free pair of neutral neon and chromium atoms, pair energy minus the sum of the isolated-atom energies, lowest state found by scalar-relativistic Hartree-Fock (remark: not checked against measurements) -> interaction energy (0.125 Å apart) 11708.7 eV, interaction energy (0.15 Å apart) 8494.4 eV, interaction energy (0.2 Å apart) 4848.1 eV, interaction energy (0.25 Å apart) 3020.6 eV, interaction energy (0.3 Å apart) 2026.6 eV, interaction energy (0.35 Å apart) 1432.5 eV
the reaction Ru(cymene)(tmm)* → Ru(cyclo[C(C(CH3)2)CHCHC(CH3)CHCH])(tmm)* + H* on Ru(0001), cymene: p-cymene, tmm: trimethylenemethane by rev-vdW-DF2 (remark: this method missed its lab check) -> activation barrier from the adsorbed reactant 0.20 eV, energy of the transition state relative to the gas-phase reactant -1.60 eV